When hexagonal ReSe4W (No. 187) (2 GPa) is calculated with revPBE, the electronic DOS in a window of about ±0.2 eV centered on the Fermi energy is 0.514 states/eV per atom.